First-principles data

## Nb2MoTe6 (space group #12)
OFR2 results
remark: doubtful
density of states within about 0.2 eV of the Fermi level: 0.337 states/eV per atom

## Ba2PtNiO6 (space group #225)
DFT (PBEsol) results
density of states within about 0.2 eV of the Fermi level: 0.965 states/eV per atom
spin polarisation near the Fermi level: -29.38 %
largest spin moment on one atom: 0.718 μB

## Ta (space group Cccm)
DFT (PBEsol) results
density of states within about 0.2 eV of the Fermi level: 0.830 states/eV per atom
shear modulus (Hill average): 65.95 GPa
Young's modulus (Hill average): 178.6 GPa
Poisson's ratio (Hill average): 0.354
longitudinal speed of sound in a polycrystal: 4.191 km/s
transverse speed of sound in a polycrystal: 1.991 km/s
measured: Ta (Im-3m): shear modulus 70 GPa, longitudinal speed of sound 4159 m/s (293 K), transverse speed of sound 2.036 km/s (293 K); Ta (bcc, Im-3m): Young's modulus 185.7 GPa, Poisson's ratio 0.35 (soft annealed)

## Zr6GaN (space group R-3), on the lattice of Ti6GaN
SCAN+rVV10 results
density of states within about 0.2 eV of the Fermi level: 0.733 states/eV per atom

## Ta3Nb2C5 (space group Immm), +1.5% biaxial strain in the (010) plane
DFT (r2SCAN) results
density of states within about 0.2 eV of the Fermi level: 0.335 states/eV per atom
energy relative to the unstrained cell: 12.42 meV/atom
mean in-plane stress, positive in tension: 11.35 GPa

## Re3S4Se2 (space group #156)
vdW-DF2 results
density of states within about 0.2 eV of the Fermi level: 0.960 states/eV per atom

## β-Nb2C (space group P-31m), -3% uniaxial strain along [11-20], other dimensions held
DFT (r2SCAN) results
density of states within about 0.2 eV of the Fermi level: 0.406 states/eV per atom
energy relative to the unstrained cell: 17.62 meV/atom
uniaxial stress, positive in tension: -13.43 GPa

## SrPd2SnP (space group #107), +2.4% (001) biaxial strain, out-of-plane dimension fixed
DFT (r2SCAN) results
density of states within about 0.2 eV of the Fermi level: 0.426 states/eV per atom
energy relative to the unstrained cell: 13.21 meV/atom
mean in-plane stress, positive in tension: 4.099 GPa

## ZrNbMn2Ge2 (space group P4mm)
DFT (LDA) results
density of states within about 0.2 eV of the Fermi level: 0.647 states/eV per atom
spin polarisation near the Fermi level: -0.31 %
largest spin moment on one atom: 1.989 μB

## AgCu3Zn4 (space group #123), under uniaxial strain of -0.75% in the [001] direction
DFT (LDA) results
density of states within about 0.2 eV of the Fermi level: 0.242 states/eV per atom
energy relative to the unstrained cell: 0.155 meV/atom
uniaxial stress, positive in tension: -0.372 GPa

## CeNi (space group #63), +1% uniaxial deformation along [010], cell otherwise fixed
HISS results
density of states within about 0.2 eV of the Fermi level: 0.598 states/eV per atom
mean Fermi velocity: 3.239 10⁵ m/s

## Hf3Se4Te2 (space group #12), under 0.5 GPa
rev-vdW-DF2 results
density of states within about 0.2 eV of the Fermi level: 0.157 states/eV per atom

## Ti3NiS6 (space group R-3), -3% uniaxial strain along [1-100]
AM05 results
density of states within about 0.2 eV of the Fermi level: 0.360 states/eV per atom

## Hf2Ni3Cu3 (space group #155), at the lattice parameters of Ti2Ni3Cu3
DFT (r2SCAN) results
density of states within about 0.2 eV of the Fermi level: 0.403 states/eV per atom

## V5Co (space group #65), -0.75% (001) biaxial strain
DFT (PBEsol) results
density of states within about 0.2 eV of the Fermi level: 0.957 states/eV per atom
energy relative to the unstrained cell: 1.325 meV/atom
mean in-plane stress, positive in tension: -1.897 GPa

## Ti3VCrN5 (space group R3m), -1% biaxial strain in the (0001) plane
MGGAC results
density of states within about 0.2 eV of the Fermi level: 0.419 states/eV per atom
spin polarisation near the Fermi level: 1.30 %
largest spin moment on one atom: 2.493 μB